{"compound": "Sr₅OS₄", "space_group": "I4", "system": "electron transport", "method": "HSE06 with spin–orbit coupling", "Seebeck coefficient at 300 K (doping 1e+18 per cm³) [μV/K]": -511, "Seebeck coefficient at 300 K (doping 1e+19 per cm³) [μV/K]": -315, "Seebeck coefficient at 300 K (doping 1e+20 per cm³) [μV/K]": -137, "Seebeck coefficient at 300 K (doping 1e+21 per cm³) [μV/K]": -27}
{"compound": "Mg4Te3Se", "space_group": "R3m", "system": "holes", "method": "r2SCAN with spin–orbit coupling", "Seebeck coefficient at 300 K (doping 1e+18 per cm³) [μV/K]": 456, "Seebeck coefficient at 300 K (doping 1e+19 per cm³) [μV/K]": 260, "Seebeck coefficient at 300 K (doping 1e+20 per cm³) [μV/K]": 87, "Seebeck coefficient at 300 K (doping 1e+21 per cm³) [μV/K]": 49}
{"compound": "2H-YCuO₂", "space_group": "P6₃/mmc", "system": "electron transport", "method": "r2SCAN with spin–orbit coupling", "Seebeck coefficient at 300 K (doping 1e+18 per cm³) [μV/K]": -571, "Seebeck coefficient at 300 K (doping 1e+19 per cm³) [μV/K]": -374, "Seebeck coefficient at 300 K (doping 1e+20 per cm³) [μV/K]": -189, "Seebeck coefficient at 300 K (doping 1e+21 per cm³) [μV/K]": -66}
{"compound": "LiAlP2S6", "space_group": "C2/c", "system": "electrons", "method": "HSE06 with spin–orbit coupling", "Seebeck coefficient at 300 K (doping 1e+18 per cm³) [μV/K]": -624, "Seebeck coefficient at 300 K (doping 1e+19 per cm³) [μV/K]": -426, "Seebeck coefficient at 300 K (doping 1e+20 per cm³) [μV/K]": -229, "Seebeck coefficient at 300 K (doping 1e+21 per cm³) [μV/K]": -54}
{"compound": "GeSi₂O₆", "space_group": "C2/c", "system": "electron transport", "method": "HSE06 with spin–orbit coupling", "Seebeck coefficient at 300 K (doping 1e+18 per cm³) [μV/K]": -415, "Seebeck coefficient at 300 K (doping 1e+19 per cm³) [μV/K]": -224, "Seebeck coefficient at 300 K (doping 1e+20 per cm³) [μV/K]": -74}
{"compound": "CuScZrS₄", "space_group": "Imma", "system": "electron transport", "method": "r2SCAN with spin–orbit coupling", "remark": "The undoped crystal's own electrons and holes change the coefficient by 10 μV/K or more up to 10¹⁸ per cm³ at 300 K, up to 10¹⁹ at 600 K and up to 10²⁰ at 900 K, and the second set's often at heavier doping and lower temperature too. Those values hang on the gap, and on giving electrons and holes the same relaxation time. r2SCAN usually makes a gap too narrow. HSE06 gives these bands a gap of 0.74 eV", "Seebeck coefficient at 300 K (doping 1e+18 per cm³) [μV/K]": -132, "Seebeck coefficient at 300 K (doping 1e+19 per cm³) [μV/K]": -114, "Seebeck coefficient at 300 K (doping 1e+20 per cm³) [μV/K]": -43}
{"compound": "Hg2Cd3SeS4", "space_group": "I-4m2", "system": "holes", "method": "r2SCAN with spin–orbit coupling", "remark": "The undoped crystal's own electrons and holes change the coefficient by 10 μV/K or more up to 10¹⁸ per cm³ at 600 K and up to 10¹⁹ at 900 K, and the second set's often at heavier doping and lower temperature too. Those values, of which some even have their sign reversed, hang on the gap, and on giving electrons and holes the same relaxation time. r2SCAN usually makes a gap too narrow. HSE06 gives these bands a gap of 0.99 eV", "Seebeck coefficient at 300 K (doping 1e+18 per cm³) [μV/K]": 578, "Seebeck coefficient at 300 K (doping 1e+19 per cm³) [μV/K]": 382, "Seebeck coefficient at 300 K (doping 1e+20 per cm³) [μV/K]": 198, "Seebeck coefficient at 300 K (doping 1e+21 per cm³) [μV/K]": 46}
{"compound": "rock-salt terbium arsenide", "system": "p-type transport", "method": "r2SCAN with spin–orbit coupling", "remark": "The undoped crystal's own electrons and holes change the coefficient by 10 μV/K or more up to 10²⁰ per cm³ at 300 K, up to 10²¹ at 600 K and up to 10²¹ at 900 K, and the second set's often at heavier doping and lower temperature too. Those values, of which some even have their sign reversed, hang on the overlap, and on giving electrons and holes the same relaxation time. r2SCAN can close a real gap. In the DFT code and without spin-orbit coupling, HSE06 gives these bands no gap", "Seebeck coefficient at 300 K (doping 1e+18 per cm³) [μV/K]": -7, "Seebeck coefficient at 300 K (doping 1e+19 per cm³) [μV/K]": -7, "Seebeck coefficient at 300 K (doping 1e+20 per cm³) [μV/K]": -6, "Seebeck coefficient at 300 K (doping 1e+21 per cm³) [μV/K]": 11}